DFT results

[PBE+U] CrNi6O8 [R-3m]: formation energy per atom = -1.4 eV atom⁻¹
[DFT (PBE)] CuLiO6Ta2 [R3]: formation energy per atom = -2.4 eV atom⁻¹
[PET-OMat-S (machine-learned potential)] ordered Sn1.5Si0.5Pb [Cm]: formation energy per atom = 0.2 eV atom⁻¹
[MACE-MPA-0 (machine-learned potential)] GaInN4Sb2 [Pm]: formation energy per atom = 0.3 eV atom⁻¹
[DFT (PBE)] Mo3Ru3Ge2Si [P-6] (remark: doubtful: it includes the strain energy of another functional's geometry): formation energy per atom = -0.1 eV atom⁻¹
[r2SCAN+SOC] ScCN [C2/m] (remark: doubtful: it includes the strain energy of another functional's geometry): formation energy per atom = -0.7 eV atom⁻¹
[MACE-MPA-0 (machine-learned potential)] Lu2MgO4 [I4/mmm]: formation energy per atom = -3.2 eV atom⁻¹
[PBE+U] B3FMn5O9 [Cm]: formation energy per atom = -2.5 eV atom⁻¹
[DFT (PBE)] ordered W0.5Mo0.5O3 [P4/mmm]: formation energy per atom = -2.0 eV atom⁻¹
[DFT (r2SCAN)] ordered W0.5Mo0.5O2 [P-421m]: formation energy per atom = -2.1 eV atom⁻¹
[DFT (r2SCAN)] C3NbTa2 [P-6m2]: formation energy per atom = -0.6 eV atom⁻¹
[DFT (PBEsol)] NbSiC2 [R3m]: formation energy per atom = 0.1 eV atom⁻¹